DFT results

| formula | symmetry | case | method | net spin moment of the cell [μB] | largest spin moment on one atom [μB] |
|---|---|---|---|---|---|
| GaAl₃P₄ | No. 1 | neutral phosphorus monovacancy (site 2 of 4), 32-atom host supercell | r2SCAN | 0.999 | 0.155 |